## TaMoS2Se2 [R3m]
r2SCAN+D3(BJ) results
lattice constant a: 3.315 Å
lattice constant c: 37.32 Å
density: 6.997 g/cm³
mean distance to the nearest neighbour: 2.477 Å